Calculated properties

When KB3S5 in P1 is calculated with DFT-LDA (remark: doubtful: it includes the strain energy of another functional's geometry), the E_f is -0.71 eV atom⁻¹.
We ran GGA-PBEsol on Pb2CaMoO6 in C2/m and found that its E_f is -1.94 eV atom⁻¹.